DFT results

We ran rev-vdW-DF2 on CC(O)O(a) → CO₂(a) + C(a) on the rhodium (100) surface (remark: not checked against measurements) and found that its reaction energy (each species adsorbed separately) is -0.92 eV.
We ran rev-vdW-DF2 on the reaction CH3NH2* → CH2NH2* + H* on Al/Cu-terminated η2-CuAl(001) (axes b < c < a) (remark: not checked against measurements) and found that its reaction energy (each species adsorbed separately) is -0.09 eV.
We ran rev-vdW-DF2 on the reaction AlClI* → AlI* + Cl* on Al-terminated D023-ZrAl3(110) (remark: this method puts whole depositions too far uphill) and found that its reaction energy (each species adsorbed separately) is 0.13 eV.
When CH₃OH* → CH₃O* + H* on Mo(110) already carrying 1.7 × 10¹⁴ C₆H₆/cm² (slab cell with a surface area of 1.75 nm²) is calculated with RPBE//rev-vdW-DF2 (remark: not checked against measurements), the reaction energy (each species adsorbed separately) is -1.21 eV.